Calculated properties

Compound & Space group & Method & Remark & Formation energy per atom [eV atom⁻¹] \\
\hline
CdZn4S2Te3 & R3m & DFT-HSE06 & - & -0.69 \\
Mg-Hf-Cu-Zn compound MgHfCuZn & F$\bar{4}$3m, No. 216 & mBEEF & doubtful: it includes the strain energy of another functional's geometry & -0.20 \\
calcium magnesium copper selenide (Ca$_2$Mg$_2$CuSe$_5$) & Imm2, No. 44 & DFT (LDA) & doubtful: it includes the strain energy of another functional's geometry & -1.25 \\
NbMo$_2$TiTe$_4$Se$_4$ & Pm, No. 6 & PET-OMat-S (machine-learned potential) & doubtful: it includes the strain energy of another functional's geometry & -0.57 \\
tantalum niobium nitride (Ta$_3$NbN$_4$) & Imm2, No. 44 & PET-MAD-S 1.6 (machine-learned potential) & - & -1.36 \\
magnesium lanthanum rhodium germanide (MgLaRhGe$_2$) & I$\bar{4}$m2, No. 119 & DFT-HSE06 & doubtful: it includes the strain energy of another functional's geometry & -0.84 \\
K6InTe4Cl & P63mc & DFT (LDA) & doubtful: it includes the strain energy of another functional's geometry & -1.14 \\
La-Zn-Ag compound La$_2$Zn$_3$Ag$_5$ & C2, No. 5 & PET-OMat-S (machine-learned potential) & - & -0.23 \\
Ta5Nb3N12 & Pm & GAM & doubtful: it includes the strain energy of another functional's geometry & -0.28 \\
lead tin selenide (PbSn$_4$Se$_5$) & C2/m, No. 12 & SG4 & doubtful: it includes the strain energy of another functional's geometry & -0.46 \\
Nb2MnPd & P4/mmm & TM & doubtful: it includes the strain energy of another functional's geometry & -0.16 \\
RbP2H3O6 & P-1 & DFT-PBEsol & - & -1.80 \\
Zr$_2$HfS$_3$Se$_3$ & R3, No. 146 & rev-vdW-DF2 & doubtful: it includes the strain energy of another functional's geometry & -1.53 \\
Ta-Ir compound Ta$_7$Ir$_6$ & R$\bar{3}$m, No. 166 & DFT-HSE06 & doubtful: it includes the strain energy of another functional's geometry & -0.65 \\
Y5Sc3As7P & R3m & DFT-r2SCAN & - & -1.74 \\
NaGeBiTe3 & P3m1 & DFT-HSE06 & - & -0.40 \\